{"formula": "sinoite (Si2N2O)", "case": "Zn at the Si position, total magnetic moment 3 μB for q = +1 and 2 μB for q = 0, metastable configuration at q = 0", "xc": "r2SCAN + one-dimensional multiphonon theory with HSE06 coupling", "remark": "the spin is unsure; from an extrapolated curve; near or past the s-wave limit, so it only shows fast capture; such values missed their lab check badly, and real capture can be far faster", "direct NMP hole capture cross section, 300 K, charge state 0 [cm²]": 5.8e-16}
{"formula": "gas-phase dissociative ionization e⁻ + GaEtCl2 → GaCl2 + C2H5⁺ + 2 e⁻", "xc": "CCSD(T)//ωB97X-D3(BJ)", "remark": "not checked against measurements", "thermochemical threshold at 0 K [eV]": 11.20}
{"formula": "rutile GeO2", "sg": "P42/mnm", "case": "Si on Ge's site next to a vacancy of Ge, in its lowest form at each charge", "xc": "DD-r2SCAN", "remark": "not checked against measurements", "relaxation volume of the defect with charge -2, electron chemical potential at the VBM [Å^3]": 2.4, "relaxation volume at charge -2, Fermi level at the bottom of the conduction band [Å^3]": -14.3}
{"formula": "gas-phase reaction Co(CO)4 → Co(CO)3 + CO", "xc": "ωB97M(2)//PBE0-D3(BJ)", "remark": "this method missed its lab check; far from the other functionals", "bond dissociation enthalpy, ΔH_298 [kJ mol⁻¹]": 194.0}
{"formula": "slab of Si(111) whose top-layer atoms are each capped with one H", "case": "etch step (*Si)SiHF2 + HCl(g) → *SiH + SiHClF2(g) (HCl breaking the last Si-Si back bond), simulation box with 1.15 nm² in-plane area", "xc": "r2SCAN+rVV10", "remark": "not checked against measurements", "adsorption energy ΔE_ads of the unreacted species (more negative = more strongly bound) [eV]": -0.20, "ΣE(isolated products) − ΣE(isolated reactants) [eV]": -0.86, "reaction energy before product desorption (relative to isolated reactants) [eV]": -1.04, "desorption energy of the gas-phase product [eV]": 0.18}
{"formula": "rhombohedral Sb2Te3", "sg": "R-3m", "case": "interstitial Ta", "xc": "r2SCAN+rVV10", "d_min(Ta–Te), q = +3 [Å]": 2.66, "d_min(Ta–Te), q = +2 [Å]": 2.72, "d_min(Ta–Sb), q = 0 [Å]": 2.71, "d_min(Ta–Te), q = -1 [Å]": 2.67}
{"formula": "bare ruthenium(0001)", "case": "inhibitor layer of bis(dimethylamino)dimethylsilane (bound by SiMe2(NMe2)2 → SiC6H17N2* + ½ H2), 1.57 nm² of surface per supercell", "xc": "r2SCAN+rVV10", "remark": "this method missed its lab check on layers' densities and losses", "saturated surface coverage, with filling stopped when sites run out or the energy gain per further molecule is more than 1.5 eV below that of the first [molecules per nm²]": 1.9}
{"formula": "dissociative attachment process e + GeFCl3 → F⁻ + GeCl3 in the gas phase", "xc": "CCSD(T)//ωB97X-D3(BJ)", "remark": "not checked against measurements", "thermochemical threshold at 0 K [eV]": 1.87}
{"formula": "substitutional B atom in the top layer of Rh(100)", "case": "optimized geometry has B off its nominal site", "xc": "rev-vdW-DF2", "Δz of B from the topmost clean-surface atoms (positive outward) [Å]": 0.27, "off-centre displacement of the boron atom [Å]": 1.91, "nearest B–Rh separation [Å]": 2.00, "q_Bader(B) [e]": 0.27, "maximum displacement of the host atoms [Å]": 0.14}
{"formula": "SiOCH, modeled as methylated amorphous SiO2 with 2.8 Si-CH3 and 1.4 OH per nm²", "case": "full inhibitor layer of (dimethylamino)dimethyl(octyl)silane (bound by SiMe2(nOct)(NMe2) + H* → SiC10H23* + C2H7N), surface cell area 1.45 nm², 0.7 molecules nm⁻²", "xc": "r2SCAN+rVV10", "remark": "one more molecule would fit; one patch of a glass that a learned potential made; the slab may have a lower form", "average Si-O bond length to the surface [Å]": 1.66, "average Bader partial charge of the largest surface-bound fragment of a molecule [e]": 0.87, "change in cell dipole moment relative to the uninhibited surface, positive with the positive end outward [e Å]": 0.14}
{"formula": "bare W(110)", "case": "reaction Mo(MeCp)(CO)2(NO) → O* + C8H7MoNO2* (Mo(MeCp)(CO)2(NO) = dicarbonyl(methylcyclopentadienyl)(nitrosyl)molybdenum) at a full inhibitor layer of acetylacetone (enol) (bound by Hacac → C5H7O2* + ½ H2; 2.7 per nm²), less one molecule per cell,, 1.48 nm² cell, gas at 10 Pa", "xc": "transition-state theory on r2SCAN+rVV10", "remark": "not checked against measurements; from a constrained structure, not a true saddle; with estimated vibrations", "lg(r_net / s⁻¹) per site, competing pathways excluded, T = 150 °C": 4.2, "lg(r_net / s⁻¹) per site, competing pathways excluded, T = 250 °C": 4.2, "lg(r_net / s⁻¹) per site, competing pathways excluded, T = 350 °C": 4.1}
{"formula": "monoclinic HfO2", "sg": "P21/c", "case": "interstitial Fe, charge +3, spin 3/2, about Ci symmetry, nucleus: O with 1 Fe at 1.81 Å and 3 Hf at 2.19 to 2.29 Å, 1.81 Å from the atom with the most spin, mean of 2 alike", "xc": "PBEsol on HSE06 geometries", "a_iso(¹⁷O) [MHz]": -1.79, "¹⁷O anisotropic hfi parameter (A∥ − a)/2 [MHz]": 3.61, "¹⁷O quadrupolar coupling constant CQ [MHz]": -2.87, "Voronoi spin population of the atom [electrons]": 0.117}
{"formula": "one W adatom on surface-alloyed Mo(110) (top-layer atomic ratio W:Mo = 1:3)", "xc": "r2SCAN+rVV10", "remark": "not checked against measurements; the added element's arrangement is assumed", "hopping diffusion barrier E_hop along the lowest-barrier direction [eV]": 0.790}
{"formula": "bare (100) face of TiN", "case": "inhibitor layer of thiophene (bound by thiophene → C4H3S* + ½ H2), 1.78 nm² of surface per supercell", "xc": "rev-vdW-DF2//r2SCAN+rVV10", "remark": "r2SCAN+rVV10 missed its lab check on layers' densities and losses; its electronic state is in doubt; this layer may not form", "stepwise reaction energy per added molecule for a coverage increase from 0 to 0.6 molecules/nm² [eV]": -0.27, "stepwise reaction energy per added molecule for a coverage increase from 0.6 to 1.1 molecules/nm² [eV]": -0.30, "stepwise reaction energy per added molecule for a coverage increase from 1.1 to 1.7 molecules/nm² [eV]": -0.30, "stepwise reaction energy per added molecule for a coverage increase from 1.7 to 2.2 molecules/nm² [eV]": -0.26, "stepwise reaction energy per added molecule for a coverage increase from 2.2 to 2.8 molecules/nm² [eV]": -0.36, "stepwise reaction energy per added molecule for a coverage increase from 2.8 to 3.4 molecules/nm² [eV]": -0.33}
{"formula": "near-interfacial V_O defect with one H atom added, a-HfO2 on a-In2O3", "case": "in the amorphous HfO2, 1.0 Å away from interface 1", "xc": "DFT (r2SCAN)", "remark": "one site in one model; the passivant doesn't stay bonded at the defect; its depth differs with its charge; this method missed its lab check", "length of the O-H bond, charge +3 [Å]": 0.983, "harmonic-approximation O-H stretch wavenumber ν̃ at q = +3 [cm-1]": 3354, "anharmonic O-H stretch wavenumber, charge state +3 [cm-1]": 3056, "O-D stretch frequency in the harmonic approximation, charge state +3 [cm-1]": 2442, "anharmonic O–D stretching-mode wavenumber (q = +3) [cm-1]": 2285}
{"formula": "homogeneous gas reaction in which BCl3 and BH3 swap ligands to yield BHCl2 and BH2Cl", "xc": "transition-state theory with Eckart tunneling on PW6B95-D3(BJ)//ωB97X-D3(BJ)", "remark": "not checked against measurements; overstated, as the saddle lies below the reactants", "log10(k∞/cm³ molecule⁻¹ s⁻¹) at 100 °C": -11.7, "log10(k∞/cm³ molecule⁻¹ s⁻¹) at 200 °C": -11.9, "log10(k∞/cm³ molecule⁻¹ s⁻¹) at 300 °C": -12.0, "log10(k∞/cm³ molecule⁻¹ s⁻¹) at 400 °C": -12.1}
{"formula": "amorphous Si3N4 surface with 4.3 NH2 nm⁻² and 4.3 NH nm⁻²", "case": "TiCl4 adsorbed on a full inhibitor layer of acetylacetone (enol) (bound by Hacac + NH2* → C5H7O2* + NH3; 3.4 per nm²), less one molecule per cell,, 1.16 nm² of surface per supercell", "xc": "optB88-vdW//r2SCAN+rVV10", "remark": "not checked against measurements; one patch of a glass that a learned potential made; the slab has a lower form", "non-dissociative adsorption energy (negative if bound) [eV]": -1.14}
{"formula": "Ir", "sg": "#225", "case": "suspended (111)-oriented film, 0.67 nm in thickness,, thickness: 3 atomic layers, adsorbate: Cl (ordered, top side only), coverage: 7.8 atoms/nm²", "xc": "DFT (r2SCAN)", "relaxed interlayer distance between layers 1 and 2 from the top [Å]": 2.169, "relaxed interlayer distance between layers 2 and 3 from the top [Å]": 2.169}
{"formula": "an isolated pair of neutral Nb and In atoms", "case": "lowest electronic state found, relative to the separate atoms", "xc": "scalar-relativistic CCSD(T)", "remark": "not checked against measurements", "interaction energy at a separation of 1.5 Å [eV]": 30.68, "interaction energy at a separation of 1.6 Å [eV]": 20.64, "interaction energy at a separation of 2 Å [eV]": 3.176, "interaction energy at a separation of 2.2 Å [eV]": 0.192, "interaction energy at a separation of 2.4 Å [eV]": -1.148}
{"formula": "the gas-phase dissociative ionization e⁻ + IrF2Cl → IrFCl⁺ + F + 2 e⁻", "xc": "B2GP-PLYP-D3(BJ)//ωB97X-D3(BJ)", "remark": "not checked against measurements", "thermochemical threshold at 0 K [eV]": 13.43}
{"formula": "breaking of the Si-N bond by HF2⁻(aq) in SiN_x modeled as the cluster Si(NH2)F2-NH2", "case": "microsolvated by 3 extra waters, 1 mol/L etchant, associative route", "xc": "r2SCAN-D4/SMD//B3LYP-D4", "remark": "this method missed its lab check; ωB97M-V's Si-N barriers are far below those from measured etch rates", "effective activation Gibbs energy at 25 °C (maximum rise above the lowest preceding minimum, reactants included) [kJ mol⁻¹]": 40.3, "common logarithm of the transition-state theory (TST) rate per bond per second in 1 molar etchant at 25 °C": 5.7}
{"formula": "amorphous In-Ga-Zn oxide (In:Ga:Zn = 1:1:4)", "case": "O atom (neighbours Ga at 1.82 Å (which has 4 O), Zn at 1.94 Å (4 O), Zn at 2.08 Å (5 O)), defect-free, quenched sample 1, 1 eV broadening, energy scale calibrated to ZnO's measured peak", "xc": "r2SCAN with half a core hole", "remark": "such values missed their lab check; a learned potential made the glass", "O K-edge absorption onset at a cross section of 0.25 Mb [eV]": 531.92, "O K-edge absorption centroid position in the 528–548 eV window [eV]": 538.87, "oxygen K-edge absorption peak energy (1st of 2 peaks) [eV]": 536.3, "O K-edge XAS peak position (peak 2 of 2) [eV]": 542.4}
{"formula": "otherwise H-covered Si(001)-2×1, with one C atom in the nearest like top site that isn't bonded to the site", "case": "reaction Ge2H6(g) → GeH3* + GeH3* (dissociative adsorption) at the two atoms of one dimer (bare Si and bare Si), 2.36 nm² cell", "xc": "HSE06-D3(BJ)//r2SCAN+rVV10 with a ωB97M-V cluster correction", "remark": "not checked against measurements; other bonds change too; the product isn't quite the equation's", "ΔE_rxn from the separated reactants to the product [eV]": -1.54}
{"formula": "atomic C adsorbed on Mo/Si-terminated tetragonal MoSi2(110)", "xc": "rev-vdW-DF2", "q_ads (Bader) [e]": -2.11, "adsorbate-induced work function change, one adsorbate per 1.25 nm² [eV]": 0.20, "harmonic ν_max of the adsorbate [cm-1]": 877}